Calculated properties

At the r²SCAN+rVV10 level, the α-Al₂O₃(0001)-supported In_6 cluster (bare support) (most stable three-dimensional or standing geometry) shows a shortest In-In distance within the cluster of 2.81 Å, a shortest distance to a surface O atom of 2.23 Å, a net Bader charge on the cluster of 0.60 e, a net Hirshfeld spin moment on the cluster of 0.0 μB and an adhesion energy against the free cluster frozen in this shape (positive if bound) of 5.20 eV.
At the r²SCAN+rVV10 level, a 3-atom In cluster on Ta(110) (lowest flat-lying form) shows a shortest In-In distance within the cluster of 2.98 Å, a shortest distance to a surface Ta atom of 2.90 Å, a net Bader charge on the cluster of -0.48 e, a net Hirshfeld spin moment on the cluster of 0.0 μB and an adhesion energy against the free cluster frozen in this shape (positive if bound) of 6.94 eV.